formula & case & method & remark & result \\
\hline
reaction AlH(CH3)2* → Al(CH3)2* + H* on Al-terminated γ-TiAl(110) precovered with 17.5 Al per nm² & 1.37 nm² of surface per periodic cell & RPBE//rev-vdW-DF2 & an adsorbed state may be short-lived & forward barrier E$_{a}$,fwd, referenced to the adsorbed reactant 0.55 eV; reverse E$_{a}$ relative to isolated adsorbed products 0.24 eV \\
CC(O)CC(CF$_{3}$)O* → CCCC(CF$_{3}$)O* + O* on θ-CuAl$_{2}$(101) (Al/Cu-terminated) & - & rev-vdW-DF2 & this method missed its lab check; the surface itself rearranges & forward barrier E$_{a}$,fwd, referenced to the adsorbed reactant 1.07 eV \\